DFT results

Task: estimate the r2SCAN+rVV10 result for free-standing 2H-WSe2 monolayer with Ti at the W site (remark: not checked against measurements).
Answer: formation energy when neutral (from hcp Ti and bcc W) -0.89 eV

Q: What does rev-vdW-DF2 give for free-standing 2H-MoTe2 monolayer with Au at the Te site (remark: a lower bound, as the guest's own compounds aren't counted; not checked against measurements)?
A: The formation energy when neutral (Mo-rich, with Au from fcc Au) is 1.99 eV and the formation energy when neutral (Te-rich, with Au from fcc Au) is 2.25 eV.

Task: estimate the HSE06 result for an adatom of Au on free-standing monolayer MoS2 (2H) under 2% biaxial compression (remark: not checked against measurements).
Answer: formation energy when neutral (from fcc Au) 2.49 eV

Q: What does HSE06 give for isolated bismuth adatom on an unsupported 2H-WS2 monolayer (remark: not checked against measurements)?
A: The formation energy when neutral (from solid Bi) is 2.26 eV.